Simulation summary

RPBE//rev-vdW-DF2 predicts that CH3OH* → CH2OH* + H* on Ru(0001) at a MeCp precoverage of 1.9 nm⁻² (1.59 nm² cell) (remark: any barrier to entering the layer is left out) has a transition-state energy referenced to the vapour-phase reactant of 0.95 eV.

r2SCAN+rVV10//rev-vdW-DF2 predicts that the reaction Ir(CH2CHCH2)(CO)3* → Ir(CO)3* + CH2CHCH2* on Ir(111) precovered with 3.1 CH2CHCH2 per nm² (1.61 nm² cell) (remark: the same calculation in rev-vdW-DF2 missed its lab check on clean surfaces' barriers; the barrier may be far too high, as the path may not begin at the reactant's lowest pose) has a transition-state energy referenced to the vapour-phase reactant of -2.89 eV.

RPBE//rev-vdW-DF2 gives the reaction NiCp2* → Ni(cyclo[CCHCHCHCH])(Cp)* + H* on Ni/Si-terminated NiSi(111) precovered with 7.8 Ni per nm² (1.54 nm² cell) (remark: the barrier may be far too high, as the path may not begin at the reactant's lowest pose) a transition-state energy referenced to the vapour-phase reactant of -0.10 eV.

optB88-vdW//rev-vdW-DF2 predicts that CH3CH(CH3)OH* → CH3CH(CH2)OH* + H* on Mo(110) precovered with 1.7 C6H6/nm² (1.75 nm² cell) (remark: the same calculation in rev-vdW-DF2 missed its lab check on clean surfaces' barriers; any barrier to entering the layer is left out) has a transition-state energy referenced to the vapour-phase reactant of 0.09 eV.

r2SCAN+rVV10//rev-vdW-DF2 gives CH3CH2I(ads) → CH2CH2I(ads) + H(ads) on Rh(111) with 1.3 nm⁻² of preadsorbed hexafluoroacetylacetonate (1.57 nm² cell, hfac: hexafluoroacetylacetonate) (remark: the same calculation in rev-vdW-DF2 missed its lab check on clean surfaces' barriers; any barrier to entering the layer is left out; the slab's lower magnetic state isn't used; further bonds break past the saddle) a transition-state energy referenced to the vapour-phase reactant of -1.07 eV.

optB88-vdW//rev-vdW-DF2 gives the reaction Ni(acac)2* → Ni(acac)* + acac* on Al/Ni-terminated NiAl(110) precovered with 21.9 Ni per nm² (1.64 nm² cell, acac: acetylacetonate) (remark: the same calculation in rev-vdW-DF2 missed its lab check on clean surfaces' barriers; only an estimate, as no saddle converged) a transition-state energy referenced to the vapour-phase reactant of -2.44 eV.

rev-vdW-DF2 predicts that the reaction Sc(acac)3* → Sc(CH3C(O)CHC(CH2)O)(acac)2* + H* on Al/Sc-terminated Al3Sc(111) precovered with 4.9 CH3 per nm² (2.03 nm² cell, acac: acetylacetonate) (remark: this method missed its lab check on clean surfaces' barriers; any barrier to entering the layer is left out) has a transition-state energy referenced to the vapour-phase reactant of -0.33 eV.

RPBE//rev-vdW-DF2 predicts that Co(CO)4* → Co(CO)3* + CO* on H-precovered (12.8 nm⁻²) Co/Si-terminated CoSi(100) (1.17 nm² cell) (remark: further bonds break past the saddle) has a transition-state energy referenced to the vapour-phase reactant of 0.54 eV.

optB88-vdW//rev-vdW-DF2 predicts that SiH3Cl* → SiH2Cl* + H* on Si-terminated C54-TiSi2(111) with 15.4 F/nm² preadsorbed (1.36 nm² cell) (remark: the same calculation in rev-vdW-DF2 missed its lab check on clean surfaces' barriers; the layer has a lower arrangement that the search missed; the barrier may be too high, as the path starts above the reactants' lowest state; the surface itself rearranges; counts from the reactant's rearranged layer; the top may be too high, as its layer is in a higher form than the reactant's; may include a further rebuilding of the surface) has a transition-state energy referenced to the vapour-phase reactant of 1.86 eV.

optB88-vdW//rev-vdW-DF2 gives the reaction MoI4* → MoI3* + I* on Si-terminated tetragonal MoSi2(112) precovered with 7.3 H per nm² (1.24 nm² cell) (remark: the same calculation in rev-vdW-DF2 missed its lab check on clean surfaces' barriers; the surface itself rearranges; the layer rearranges into a higher form than its reference, and a lower one may exist) a transition-state energy referenced to the vapour-phase reactant of -1.88 eV.

RPBE//rev-vdW-DF2 predicts that SiF4* dissociation to SiF3* + F* over Si-precovered, Si-terminated Mo3Si(110) (14.8 adatoms/nm²) (1.35 nm² cell) (remark: the layer has a lower arrangement that the search missed) has a transition-state energy referenced to the vapour-phase reactant of 1.57 eV and a change in transition-state energy from the clean surface, with both energies relative to the gas of 0.43 eV.

r2SCAN+rVV10//rev-vdW-DF2 gives the reaction TiI4* → TiI3* + I* on Al-terminated γ-TiAl(110) precovered with 17.5 Al per nm² (1.37 nm² cell) (remark: the same calculation in rev-vdW-DF2 missed its lab check on clean surfaces' barriers; the energy of spin polarization is rev-vdW-DF2's; the slab's lower magnetic state isn't used; DFT didn't follow the whole path) a transition-state energy referenced to the vapour-phase reactant of -2.22 eV.